Compound & Space group & Method & Optical dielectric constant entering the Fröhlich polaron model \\
\hline
Rb2ZnPdF6 & I4/m & perturbation theory for the dielectric response (r2SCAN) & 2.83 \\